Crystal & Space group & Case & Theory & Remark & Result \\
\hline
Ba4BiO6 & R-3c & -1.2% biaxial strain in the (10-10) plane & PBEsol & - & density of states within about 0.4 eV of the Fermi level 0.235 states/eV per atom; energy relative to the unstrained cell 2.375 meV/atom; mean in-plane stress, positive in tension -1.757 GPa \\
Y₄RuNi₃ & I4/mmm & ordered I4/mmm structure with 42% unlike-atom pairs & r²SCAN+rVV10 & - & density of states within about 0.4 eV of the Fermi level 0.594 states/eV per atom; energy relative to the P4/mmm order 10.78 meV/atom \\
Zn₃CdIr₄Rh₄Al₄ & P4̄3m & - & SOGGA & doubtful & density of states within about 0.4 eV of the Fermi level 0.336 states/eV per atom \\
TiTa₂NbO₈ & C222 & - & PBEsol & - & density of states within about 0.4 eV of the Fermi level 0.365 states/eV per atom \\
La₂PdGa₃ & Fmmm & using the Sr₂PdGa₃ cell parameters & vdW-DF-C09 & - & density of states within about 0.4 eV of the Fermi level 0.877 states/eV per atom \\
Mo₂CoPtAl₈ & R3 & ε_biax = -4.5% in the (101̄0) plane & r2SCAN & - & density of states within about 0.4 eV of the Fermi level 0.336 states/eV per atom; energy relative to the unstrained cell 58.20 meV/atom; mean in-plane stress, positive in tension -13.92 GPa \\
Zr₃S₂Se₂Te₂ & P3̄m1 & ordered P3̄m1 structure with 0% unlike-atom pairs & LDA & - & density of states within about 0.4 eV of the Fermi level 0.295 states/eV per atom \\
Zr₂TiPt₄Si₄ & Immm & - & vdW-DF3-opt2 & - & density of states within about 0.4 eV of the Fermi level 0.401 states/eV per atom \\
HfZrSe₂Te₂ & P3̄m1 & ε_biax = -0.5% in the (0001) plane & SCAN & - & density of states within about 0.4 eV of the Fermi level 0.191 states/eV per atom \\
Fe2NiB & I-4 & -0.5% uniaxial strain along [001] & HSE06 & - & density of states within about 0.4 eV of the Fermi level 0.326 states/eV per atom; spin polarisation near the Fermi level -38.11 %; largest spin moment on one atom 3.126 μB \\
Cr₄GaTe₄Se₄ & F4̄3m & - & LDA & doubtful: a missing or small moment may come from starting with too little spin, or none & density of states within about 0.4 eV of the Fermi level 0.676 states/eV per atom \\
NbMoCo8Al2 & P3m1 & - & LDA & - & density of states within about 0.4 eV of the Fermi level 1.348 states/eV per atom; spin polarisation near the Fermi level -3.88 %; largest spin moment on one atom 0.427 μB \\